First-principles data

Within r2SCAN+rVV10 with HSE06 band edges, a vacancy on the oxygen sublattice (V_O) in triclinic C16H12N2O8 (P-1) (Wyck. 2i, x/a = 0.31, y/b = 0.17, z/c = 0.72) (remark: Its formation energy is below zero at every Fermi level, so either the crystal takes up this defect in bulk, or a competing phase that would limit it isn't listed) is found to have a number of unpaired electrons per defect of charge +1 of 1 and a number of unpaired electrons per defect of charge 0 of 0.00.
NiIrF6 (P-31c) was studied in DFT (r2SCAN), where its hull distance equals 10 meV per atom, its E_coh equals 4.02 eV per atom, its ρ equals 6.45 g cm⁻³ and its E_coh with spin-orbit coupling equals 3.91 eV per atom.
Within r2SCAN+rVV10, the (103) surface of Cu2BeGeTe4 (I-4) (ending in Te over Cu, Te and Ge and, on the other side, ending in Cu over Te) is found to have an avg. surface energy γs of 0.72 J/m² and a mean surface stress (fxx + fyy)/2 (tension positive) of 1.1 N/m.
Within DD-RSH-CAM, a ruthenium interstitial (Ru_i) in tetragonal TiPbO3 (P4mm) (remark: further charges may be stable) is found to have a (4+/3+) thermodynamic transition level above the valence band edge of 0.79 eV, a (4+/3+) thermodynamic transition level below the conduction band edge of 3.06 eV, a (3+/2+) thermodynamic transition level above the valence band edge of 1.40 eV, a (3+/2+) thermodynamic transition level below the conduction band edge of 2.45 eV, a (2+/+) thermodynamic transition level above the valence band edge of 1.76 eV and a (2+/+) thermodynamic transition level below the conduction band edge of 2.09 eV.
the (010) M-type TaGdO4 surface (terminated by 2 O, with Gd beneath) was studied in DFT (r2SCAN), where its magnetic moment within the atomic spheres of the uppermost Gd atoms equals 6.85 Bohr magnetons.
A nitrogen interstitial (N_i) in cubic Hf3N4 was studied in r2SCAN with HSE06 band edges, where its ZPL (e⁻ capture at q = 0) equals 1.30 eV, its Franck-Condon shift dFC for capture of an electron by a center of charge 0 equals 0.57 eV, its average phonon energy for electron capture in charge state 0 equals 82 meV, its lower-bound estimate of the Huang–Rhys parameter S for electron trapping in charge state 0 equals 7.0, its classical electron capture barrier ΔEb (initial charge 0) equals 0.24 eV and its PL peak position for radiative electron capture by the 0 charge state equals 0.73 eV.
Within DFT (r2SCAN), the (10-10) surface of KNaThF6 (P-3) (ending in F over half a plane of Na and F, from the bulk band edges) is found to have an IP of 8.19 eV.
Within DFT (r2SCAN), a random alloy of Sn0.111Ge0.889 (Fd-3m) is found to have an average volume per atom of 24.1 Å^3/atom.